Calculated properties

Crystal & Space group & Method & Result \\
\hline
Al3Ag7La2 & P2/m & DFT-r2SCAN & intraband plasma frequency 4.15 eV; Fermi velocity v_F (rms) 5.57 ×10⁵ m/s; interconnect figure of merit ρλ 17.2 ×10⁻¹⁶ Ω m²; lowest plasma frequency ω_p 3.69 eV; highest plasma frequency ω_p in any direction 4.38 eV; ρ_0λ along the best axis 15.5 ×10⁻¹⁶ Ω m² \\
PtPdMnSc & F-43m & DFT-r2SCAN & intraband plasma frequency 6.05 eV; Fermi velocity v_F (rms) 6.63 ×10⁵ m/s; interconnect figure of merit ρλ 9.39 ×10⁻¹⁶ Ω m²; transport spin polarization -1 % \\
AuTiHf2C & P4/mmm & DFT-r2SCAN & intraband plasma frequency 3.00 eV; Fermi velocity v_F (rms) 3.96 ×10⁵ m/s; interconnect figure of merit ρλ 23.0 ×10⁻¹⁶ Ω m²; lowest plasma frequency ω_p 2.85 eV; highest plasma frequency ω_p in any direction 3.29 eV; ρ_0λ along the best axis 17.4 ×10⁻¹⁶ Ω m² \\
ordered CaIrGa1.5Al0.5 & Cm & DFT-r2SCAN & intraband plasma frequency 4.66 eV; Fermi velocity v_F (rms) 5.85 ×10⁵ m/s; interconnect figure of merit ρλ 14.2 ×10⁻¹⁶ Ω m²; lowest plasma frequency ω_p 2.63 eV; highest plasma frequency ω_p in any direction 5.45 eV; ρ_0λ along the best axis 10.5 ×10⁻¹⁶ Ω m² \\
HfZr3Fe4 & P4/mmm & DFT-r2SCAN & intraband plasma frequency 3.73 eV; Fermi velocity v_F (rms) 4.61 ×10⁵ m/s; interconnect figure of merit ρλ 17.4 ×10⁻¹⁶ Ω m²; lowest plasma frequency ω_p 3.22 eV; highest plasma frequency ω_p in any direction 3.96 eV; ρ_0λ along the best axis 15.4 ×10⁻¹⁶ Ω m² \\
Ga7Au12Ba2 & P-3 & DFT-r2SCAN & intraband plasma frequency 3.64 eV; Fermi velocity v_F (rms) 5.12 ×10⁵ m/s; interconnect figure of merit ρλ 20.5 ×10⁻¹⁶ Ω m²; lowest plasma frequency ω_p 3.31 eV; highest plasma frequency ω_p in any direction 4.22 eV; ρ_0λ along the best axis 16.0 ×10⁻¹⁶ Ω m² \\
TaCr2O6 & P-31m & r2SCAN+U & intraband plasma frequency 1.56 eV; Fermi velocity v_F (rms) 1.33 ×10⁵ m/s; interconnect figure of merit ρλ 29.1 ×10⁻¹⁶ Ω m²; lowest plasma frequency ω_p 1.45 eV; highest plasma frequency ω_p in any direction 1.77 eV; ρ_0λ along the best axis 22.5 ×10⁻¹⁶ Ω m² \\
Ga3Ni12W & P4/mmm & DFT-r2SCAN & intraband plasma frequency 2.01 eV; Fermi velocity v_F (rms) 2.27 ×10⁵ m/s; interconnect figure of merit ρλ 34.7 ×10⁻¹⁶ Ω m²; lowest plasma frequency ω_p 1.50 eV; highest plasma frequency ω_p in any direction 2.23 eV; ρ_0λ along the best axis 28.1 ×10⁻¹⁶ Ω m² \\
Au3Ag2La4 & C2/m & DFT-r2SCAN & intraband plasma frequency 2.60 eV; Fermi velocity v_F (rms) 2.87 ×10⁵ m/s; interconnect figure of merit ρλ 22.8 ×10⁻¹⁶ Ω m²; lowest plasma frequency ω_p 2.39 eV; highest plasma frequency ω_p in any direction 2.85 eV; ρ_0λ along the best axis 19.6 ×10⁻¹⁶ Ω m² \\
ZnPtPd & Cmcm & DFT-r2SCAN & intraband plasma frequency 6.69 eV; Fermi velocity v_F (rms) 7.82 ×10⁵ m/s; interconnect figure of merit ρλ 9.14 ×10⁻¹⁶ Ω m²; lowest plasma frequency ω_p 6.61 eV; highest plasma frequency ω_p in any direction 6.82 eV; ρ_0λ along the best axis 8.75 ×10⁻¹⁶ Ω m² \\
CuRhBa3 & P21/m & DFT-r2SCAN & intraband plasma frequency 1.68 eV; Fermi velocity v_F (rms) 3.08 ×10⁵ m/s; interconnect figure of merit ρλ 64.4 ×10⁻¹⁶ Ω m²; lowest plasma frequency ω_p 1.29 eV; highest plasma frequency ω_p in any direction 2.14 eV; ρ_0λ along the best axis 45.3 ×10⁻¹⁶ Ω m² \\
Mn2LaAsN2 & P21/m & DFT-r2SCAN & intraband plasma frequency 1.08 eV; Fermi velocity v_F (rms) 2.09 ×10⁵ m/s; interconnect figure of merit ρλ 108 ×10⁻¹⁶ Ω m²; lowest plasma frequency ω_p 0.27 eV; highest plasma frequency ω_p in any direction 1.81 eV; ρ_0λ along the best axis 41.7 ×10⁻¹⁶ Ω m² \\
LaCu4 & I4/mmm & DFT-r2SCAN & intraband plasma frequency 5.35 eV; Fermi velocity v_F (rms) 6.13 ×10⁵ m/s; interconnect figure of merit ρλ 11.1 ×10⁻¹⁶ Ω m²; lowest plasma frequency ω_p 5.22 eV; highest plasma frequency ω_p in any direction 5.42 eV; ρ_0λ along the best axis 10.9 ×10⁻¹⁶ Ω m² \\
Ga2Mn & P4/mmm & DFT-r2SCAN & intraband plasma frequency 4.04 eV; Fermi velocity v_F (rms) 4.52 ×10⁵ m/s; interconnect figure of merit ρλ 14.4 ×10⁻¹⁶ Ω m²; lowest plasma frequency ω_p 3.95 eV; highest plasma frequency ω_p in any direction 4.09 eV; ρ_0λ along the best axis 14.2 ×10⁻¹⁶ Ω m² \\
ordered SrPt2In0.5Al1.5 & P-4m2 & DFT-r2SCAN & intraband plasma frequency 4.96 eV; Fermi velocity v_F (rms) 6.57 ×10⁵ m/s; interconnect figure of merit ρλ 13.7 ×10⁻¹⁶ Ω m²; lowest plasma frequency ω_p 3.57 eV; highest plasma frequency ω_p in any direction 5.52 eV; ρ_0λ along the best axis 10.8 ×10⁻¹⁶ Ω m² \\
Ni2CaH6 & P6/mmm & DFT-r2SCAN & intraband plasma frequency 3.50 eV; Fermi velocity v_F (rms) 4.37 ×10⁵ m/s; interconnect figure of merit ρλ 18.0 ×10⁻¹⁶ Ω m²; lowest plasma frequency ω_p 3.45 eV; highest plasma frequency ω_p in any direction 3.53 eV; ρ_0λ along the best axis 17.8 ×10⁻¹⁶ Ω m² \\
Sn4GaCs3 & Pmmn & DFT-r2SCAN & intraband plasma frequency 2.12 eV; Fermi velocity v_F (rms) 4.32 ×10⁵ m/s; interconnect figure of merit ρλ 51.2 ×10⁻¹⁶ Ω m²; lowest plasma frequency ω_p 0.50 eV; highest plasma frequency ω_p in any direction 3.28 eV; ρ_0λ along the best axis 20.8 ×10⁻¹⁶ Ω m² \\
Sn & I41/amd & DFT-r2SCAN & intraband plasma frequency 9.11 eV; Fermi velocity v_F (rms) 12.6 ×10⁵ m/s; interconnect figure of merit ρλ 8.20 ×10⁻¹⁶ Ω m²; lowest plasma frequency ω_p 8.91 eV; highest plasma frequency ω_p in any direction 9.21 eV; ρ_0λ along the best axis 8.06 ×10⁻¹⁶ Ω m² \\
PdSc4Ge3 & Pmm2 & DFT-r2SCAN & intraband plasma frequency 3.01 eV; Fermi velocity v_F (rms) 3.41 ×10⁵ m/s; interconnect figure of merit ρλ 20.3 ×10⁻¹⁶ Ω m²; lowest plasma frequency ω_p 1.97 eV; highest plasma frequency ω_p in any direction 3.74 eV; ρ_0λ along the best axis 15.5 ×10⁻¹⁶ Ω m² \\
La5YMg6 & Cmmm & DFT-r2SCAN & intraband plasma frequency 2.53 eV; Fermi velocity v_F (rms) 2.73 ×10⁵ m/s; interconnect figure of merit ρλ 23.4 ×10⁻¹⁶ Ω m²; lowest plasma frequency ω_p 2.47 eV; highest plasma frequency ω_p in any direction 2.63 eV; ρ_0λ along the best axis 19.9 ×10⁻¹⁶ Ω m² \\
Ga2AgMg & C2/c & DFT-r2SCAN & intraband plasma frequency 6.27 eV; Fermi velocity v_F (rms) 9.62 ×10⁵ m/s; interconnect figure of merit ρλ 12.7 ×10⁻¹⁶ Ω m²; lowest plasma frequency ω_p 5.71 eV; highest plasma frequency ω_p in any direction 7.04 eV; ρ_0λ along the best axis 10.6 ×10⁻¹⁶ Ω m² \\
ordered Zr0.75Ti0.25 & P63/mmc & DFT-r2SCAN & intraband plasma frequency 3.73 eV; Fermi velocity v_F (rms) 3.90 ×10⁵ m/s; interconnect figure of merit ρλ 14.9 ×10⁻¹⁶ Ω m²; lowest plasma frequency ω_p 3.68 eV; highest plasma frequency ω_p in any direction 3.84 eV; ρ_0λ along the best axis 12.5 ×10⁻¹⁶ Ω m² \\
Ga2Fe2V3 & R-3m & DFT-r2SCAN & intraband plasma frequency 2.07 eV; Fermi velocity v_F (rms) 1.96 ×10⁵ m/s; interconnect figure of merit ρλ 23.6 ×10⁻¹⁶ Ω m²; lowest plasma frequency ω_p 1.13 eV; highest plasma frequency ω_p in any direction 2.40 eV; ρ_0λ along the best axis 17.7 ×10⁻¹⁶ Ω m² \\
LaRu2As2 & I4/mmm & DFT-r2SCAN & intraband plasma frequency 4.21 eV; Fermi velocity v_F (rms) 5.29 ×10⁵ m/s; interconnect figure of merit ρλ 15.1 ×10⁻¹⁶ Ω m²; lowest plasma frequency ω_p 3.48 eV; highest plasma frequency ω_p in any direction 5.39 eV; ρ_0λ along the best axis 9.26 ×10⁻¹⁶ Ω m² \\